First-principles data

Formula; Space group; Theory; Remark; Result
BiCdSe2I; C2/m; HSE06 hybrid DFT; -; "theoretical minimum direct band gap 2.07 eV; theoretical energy gap including spin-orbit interaction 1.59 eV; theoretical direct gap Eg,dir with spin-orbit coupling included 1.65 eV"
CsPbMnCl6; P1; r²SCAN+U+rVV10; -; "theoretical minimum direct band gap 0.89 eV; theoretical energy gap including spin-orbit interaction 0.81 eV"
C12H12HoNaO12; C2221; HSE06 hybrid DFT; 4f levels left out; theoretical minimum direct band gap 3.76 eV
Fe2(NH3)10OCl4·8NH3; P-1; HSE06 hybrid DFT; -; theoretical minimum direct band gap 3.99 eV
Na3CaMg3AlF14; R-3m; HSE06 hybrid DFT; -; "theoretical minimum direct band gap 9.34 eV; theoretical energy gap including spin-orbit interaction 9.33 eV"
NH4CsF2; Pnma; HSE06 hybrid DFT; -; "theoretical minimum direct band gap 7.86 eV; theoretical energy gap including spin-orbit interaction 7.71 eV"
Li3CoO3; P-1; HSE06 hybrid DFT; -; theoretical minimum direct band gap 3.41 eV
Nd2Br5; P21/m; r²SCAN+rVV10; 4f levels left out; theoretical minimum direct band gap 0.72 eV